DFT results

At the BEEF-vdW level, SrPd$_4$O$_8$ in R$\bar{3}$m (remark: doubtful: the average over energy may be far from the value at the Fermi level itself, and can even change the other way) shows a D(E) averaged from about 0.4 eV below to about 0.4 eV above E$_F$ of 0.824 states/eV per atom.

At the DFT (r2SCAN) level, TaTiAl$_{10}$ in R$\bar{3}$ (-0.5% biaxial strain in the (11-20) plane) shows a D(E) averaged from about 0.4 eV below to about 0.4 eV above E$_F$ of 0.418 states/eV per atom, an elastic strain energy of 0.612 meV per atom and a half-trace of the in-plane stress tensor (compression negative) of -1.231 GPa.

At the DFT (PBEsol) level, TiAlO3 in Pnma (+4.5% biaxial strain in the (001) plane) shows a D(E) averaged from about 0.4 eV below to about 0.4 eV above E$_F$ of 0.437 states/eV per atom, a near-E$_F$ spin polarization of 97.35 %, a largest single-site spin moment (m$_{max}$) of 0.905 μ_B, an elastic strain energy of 44.23 meV per atom and a half-trace of the in-plane stress tensor (compression negative) of 16.55 GPa.

According to DFT (PBEsol), Sc$_3$VN$_4$ in P2/c has a D(E) averaged from about 0.4 eV below to about 0.4 eV above E$_F$ of 0.353 states/eV per atom and a largest single-site spin moment (m$_{max}$) of 0.593 μ_B.

At the hybrid DFT (HSE06) level, Cd$_2$Y$_4$Au$_4$ZnAgIn$_6$ in Imm2 shows a D(E) averaged from about 0.4 eV below to about 0.4 eV above E$_F$ of 0.254 states/eV per atom.

According to DFT (PBEsol), Pt3Pb3Se5Te in P3m1 has a D(E) averaged from about 0.4 eV below to about 0.4 eV above E$_F$ of 0.460 states/eV per atom.

At the MS-PBEl level, Tl-2212 (Ba$_2$CaCu$_2$Tl$_2$O$_8$) shows a D(E) averaged from about 0.4 eV below to about 0.4 eV above E$_F$ of 0.139 states/eV per atom.

At the DFT (PBEsol) level, La$_2$Ag$_3$Sn$_6$ in I4mm shows a D(E) averaged from about 0.4 eV below to about 0.4 eV above E$_F$ of 0.417 states/eV per atom.

According to DFT-LDA, Sc$_2$Mn$_3$Fe in P6$_3$/mmc has a D(E) averaged from about 0.4 eV below to about 0.4 eV above E$_F$ of 1.161 states/eV per atom, a near-E$_F$ spin polarization of 1.82 % and a largest single-site spin moment (m$_{max}$) of 0.727 μ_B.

According to DFT (r2SCAN), CrGeAl2 in I4/mmm has a D(E) averaged from about 0.4 eV below to about 0.4 eV above E$_F$ of 0.389 states/eV per atom and a largest single-site spin moment (m$_{max}$) of 2.854 μ_B.

According to OFR2, tantalum(IV) sulfide in P$\bar{6}$m2 has a D(E) averaged from about 0.4 eV below to about 0.4 eV above E$_F$ of 0.641 states/eV per atom.

According to DFT (r2SCAN), Ba$_4$Ti$_3$Se$_{10}$ in I4/mmm (on the lattice of Ba4Zr3Se10) has a D(E) averaged from about 0.4 eV below to about 0.4 eV above E$_F$ of 0.258 states/eV per atom.

According to rev-vdW-DF2, Ti$_2$Pt$_3$S$_6$Se$_4$ in P3m1 has a D(E) averaged from about 0.4 eV below to about 0.4 eV above E$_F$ of 0.292 states/eV per atom.

According to r²SCAN+rVV10, Sr$_5$Mn$_5$O$_{13}$ in P4/m (remark: not the ground state) has a D(E) averaged from about 0.4 eV below to about 0.4 eV above E$_F$ of 0.074 states/eV per atom, a near-E$_F$ spin polarization of 99.97 % and a largest single-site spin moment (m$_{max}$) of 3.318 μ_B.

According to rMS-RPBEl, TaNb$_2$Ni$_2$Al$_7$ in Cm (at 16 GPa) has a D(E) averaged from about 0.4 eV below to about 0.4 eV above E$_F$ of 0.541 states/eV per atom.

At the DFT (r2SCAN) level, Nb5Ir7 in Pmm2 (+2.4% uniaxial strain along [010], other dimensions held) shows a D(E) averaged from about 0.4 eV below to about 0.4 eV above E$_F$ of 0.793 states/eV per atom, an elastic strain energy of 11.83 meV per atom and a uniaxial stress (+ tensile, − compressive) of 10.14 GPa.

At the DFT (PBEsol) level, SrMg$_2$Co$_4$Si$_4$ in I$\bar{4}$2m (at 5 GPa) shows a D(E) averaged from about 0.4 eV below to about 0.4 eV above E$_F$ of 0.501 states/eV per atom.

At the DFT-LDA level, C$_{20}$H$_{12}$N$_4$NiS$_8$ in P$\bar{1}$ (at 1 GPa) shows a D(E) averaged from about 0.4 eV below to about 0.4 eV above E$_F$ of 0.108 states/eV per atom, a near-E$_F$ spin polarization of -0.67 % and a largest single-site spin moment (m$_{max}$) of 0.072 μ_B.

According to hybrid DFT (HSE06), NbCo$_6$Cu$_5$ in Cmmm (on the lattice of NbCo6Al5) has a D(E) averaged from about 0.4 eV below to about 0.4 eV above E$_F$ of 0.378 states/eV per atom, a near-E$_F$ spin polarization of -6.85 % and a largest single-site spin moment (m$_{max}$) of 2.129 μ_B.

According to r²SCAN+rVV10, TiTa$_2$VS$_8$ in P2/m (on the lattice of HfTa2VS8) has a D(E) averaged from about 0.4 eV below to about 0.4 eV above E$_F$ of 0.436 states/eV per atom, a near-E$_F$ spin polarization of 33.88 % and a largest single-site spin moment (m$_{max}$) of 1.665 μ_B.

At the r²SCAN+D3(BJ) level, TaSe$_5$ in Cmcm (at 1.5 GPa) shows a D(E) averaged from about 0.4 eV below to about 0.4 eV above E$_F$ of 0.338 states/eV per atom.

According to DFT (PBEsol), Ba2FeCu3Ga10 in Cm has a D(E) averaged from about 0.4 eV below to about 0.4 eV above E$_F$ of 0.392 states/eV per atom.

According to DFT (PBEsol), Sc3Sb2Te in C2/m (Immm order) (remark: doubtful: it relaxed to a cell whose proportions differ from the given one's by over 8%) has a D(E) averaged from about 0.4 eV below to about 0.4 eV above E$_F$ of 0.435 states/eV per atom.

According to DFT-LDA, In$_6$NSb$_2$PAs$_2$ in Cm (+2.4% biaxial strain in the (001) plane, other dimensions held) has a D(E) averaged from about 0.4 eV below to about 0.4 eV above E$_F$ of 0.158 states/eV per atom.

At the DFT (PBEsol) level, In5GaTe8 in I-4 (+1.5% uniaxial strain along [001]) shows a D(E) averaged from about 0.4 eV below to about 0.4 eV above E$_F$ of 0.285 states/eV per atom, an elastic strain energy of 0.604 meV per atom and a uniaxial stress (+ tensile, − compressive) of 0.410 GPa.

According to DFT (PBEsol), TiFe$_4$Al$_8$ in I4/mmm (at 5 GPa) has a D(E) averaged from about 0.4 eV below to about 0.4 eV above E$_F$ of 0.580 states/eV per atom, a near-E$_F$ spin polarization of -12.17 %, a Hill shear modulus of 101.1 GPa, an E$_{VRH}$ of 250.8 GPa, a C$_{11}$ of 335.3 GPa and a C$_{12}$ of 77.40 GPa.

According to LDA (VWN), TiCoSi in Pnma (-1% uniaxial strain along [100]) has a D(E) averaged from about 0.4 eV below to about 0.4 eV above E$_F$ of 0.774 states/eV per atom.

According to MS2, Mg$_2$TeS$_5$ in C2/c has a D(E) averaged from about 0.4 eV below to about 0.4 eV above E$_F$ of 0.140 states/eV per atom.

At the HSE06+D3(BJ) level, Sn4S5Se2Te in P3m1 (-1.5% uniaxial strain along [11-20]) shows a D(E) averaged from about 0.4 eV below to about 0.4 eV above E$_F$ of 0.098 states/eV per atom.

According to DFT (r2SCAN), ScIn$_2$Se$_4$ in Imma (on the lattice of ScIn2S4) has a D(E) averaged from about 0.4 eV below to about 0.4 eV above E$_F$ of 0.357 states/eV per atom.

According to DFT (r2SCAN), FeCo$_4$Pd$_8$ in C2/m (at 8 GPa) (remark: doubtful: the average over energy may be far from the value at the Fermi level itself, and can even change the other way) has a D(E) averaged from about 0.4 eV below to about 0.4 eV above E$_F$ of 0.705 states/eV per atom.

According to DFT (r2SCAN), AgTaNbSb$_3$ in I2$_1$2$_1$2$_1$ has a D(E) averaged from about 0.4 eV below to about 0.4 eV above E$_F$ of 0.515 states/eV per atom.